First-principles data

FeBr2, sheet by PBE → work function 5.10 eV
B2S2Te, 2D sheet, bilayer, 180° twist, S on top of S by LDA → work function 3.80 eV
TaS2, 2D sheet, 2L, θ = 0°, S aligned over a deeper S atom by r²SCAN+D3(BJ) → work function 5.13 eV
NbSe2, 2D sheet, bilayer, one layer rotated by 180°, Se at the hollow site by LDA → work function 5.83 eV
C, sheet, two layers, parallel, C over C by revTPSS (remark: doubtful) → work function 4.19 eV
NbSSe, 2D sheet by r2SCAN (remark: doubtful) → work function 5.96 eV
FeI2, 2D sheet, two monolayers in the same orientation, iodine above iron by r2SCAN → work function 4.99 eV
ZrSeTe, sheet, two layers, turned 180°, Se over Se by PBE+D3(BJ) (remark: doubtful) → work function 4.89 eV
MoSTe, 2D sheet, bilayer, 180° twist, Te on top of S by PBE+D3(BJ) (remark: doubtful) → work function 5.92 eV
NbS2, 2D sheet, bilayer, 180° twist, S on top of S by SCAN → work function 5.46 eV